Calculated properties

We ran optB88-vdW on θ-tantalum(III) nitride and found that its electronic DOS in a window of about ±0.2 eV centered on the Fermi energy is 0.034 states/eV per atom.

When Zr4AlIn [P-6m2] is calculated with rSCAN, the electronic DOS in a window of about ±0.2 eV centered on the Fermi energy is 0.932 states/eV per atom.

We ran MACE-MPA-0 (machine-learned potential) on magnesium silicon arsenide [Pna2_1] and found that its VRH shear modulus G is 23.51 GPa, its Young's modulus E in the Hill approximation is 63.04 GPa, its ν_H is 0.340, its aggregate compressional wave velocity V_P is 5.300 km/s, its transverse wave speed c_T in a polycrystalline solid is 2.607 km/s and its Debye temperature Θ_D from the average sound velocity is 301.0 K.

When Ca2CrO6Re [Fm-3m] is calculated with r2SCAN, the magnetic moment is 0.10 μB/atom.